First-principles data

With r2SCAN, we obtain for CsRb3Cu2Sn2 (Pm, No. 6) a computed electronic band gap of 0.00 eV.
Calculations on Cu2Al3 (P-3m1) (+0.8% uniaxial strain along [1-100]) with HSE06 yield a computed electronic band gap of 0.00 eV.
Calculations on NaMoW2Se3 (P21/m, No. 11) with HSEsol yield a computed electronic band gap of 0.00 eV.
With HSEsol+SOC, we obtain for Nb2TaVGe2 (Immm, No. 71) a computed electronic band gap of 0.00 eV.
With B3PW91, we obtain for Mg5TeSe4 (Immm, No. 71) ((100)-plane biaxial strain: +1%) a computed electronic band gap of 1.97 eV.
With SG4, we obtain for LiZrNiIn (P4222, No. 93) a computed electronic band gap of 0.00 eV.
Calculations on Zn2Fe3Ge (R-3m) (spins up-up-down) with MS-B86bl yield a computed electronic band gap of 0.00 eV.
Calculations on PoSe3 (Im-3m, No. 229) ((001)-plane biaxial strain: +0.75%) with HSE06 yield a computed electronic band gap of 0.00 eV.
With HSE06, we obtain for RhNiCu3Al5 (P4mm) (+2% biaxial strain in the (100) plane) a computed electronic band gap of 0.00 eV.
With WC, we obtain for BaRuPF (P4/nmm, No. 129) (+2% uniaxial strain parallel to [100]) a computed electronic band gap of 0.00 eV.
With r2SCAN, we obtain for La3YAl2O9 (P3m1) a computed electronic band gap of 2.86 eV.
With optB86b-vdW, we obtain for SnMoS4 (Cm) (remark: doubtful: so small a gap may close between the k-points) a computed electronic band gap of 0.04 eV.
Calculations on CO2 phase III (external pressure of 2 GPa) with HSE06+D3 yield a computed electronic band gap of 8.49 eV.
Calculations on TiMo2Se6 (P3m1, No. 156) ([1-100], [11-20] shear strain component = +1.8%) with GFN1-xTB (tight binding) yield a computed electronic band gap of 0.00 eV.
Calculations on TiCr2AlC2 (P63/mmc, No. 194) ([11-20], [0001] shear strain component = +3.38%) with HSE06 yield a computed electronic band gap of 0.00 eV.
With PBEsol, we obtain for TaMo3Ru10Co2 (I4/mmm, No. 139) (external pressure of 2.5 GPa) a computed electronic band gap of 0.00 eV.
Calculations on Hf3Zr3PtSb2 (P-62m, No. 189) with TPSS yield a computed electronic band gap of 0.00 eV.
Calculations on NbCo4B2 (Cmmm) (spins ferromagnetic) with PBEsol yield a computed electronic band gap of 0.00 eV.
With WC, we obtain for HfPd2In (P4/mmm, No. 123) a computed electronic band gap of 0.00 eV. In the lab, HfPd2In (Heusler, Fm-3m) shows a band gap of 0 eV (a metal, no gap).
With v2-sregTM, we obtain for L12 Pt3Al (+2% biaxial strain parallel to (111), zero out-of-plane strain) a computed electronic band gap of 0.00 eV.
Calculations on Sr2Pd4ZnPb3 (P-4m2, No. 115) with HSE06 yield a computed electronic band gap of 0.00 eV.
Calculations on Cd3MgSe4 (R3m, No. 160) with HSE06 yield a computed electronic band gap of 1.81 eV.
Calculations on K2I3BrF2 (I4mm, No. 107) with HSE06 yield a computed electronic band gap of 1.71 eV.
Calculations on TaMo3Te8 (Imm2, No. 44) with r2SCAN+rVV10 yield a computed electronic band gap of 0.00 eV.